Simulation summary

Mg3In4Ga2 [C2/c] by DFT-r2SCAN → states at the Fermi level per eV per atom of its element (In 5s) 0.11, states at the Fermi level per eV per atom of its element (In 5p) 0.39, states at the Fermi level per eV per atom of its element (Ga 4s) 0.089, states at the Fermi level per eV per atom of its element (Ga 4p) 0.38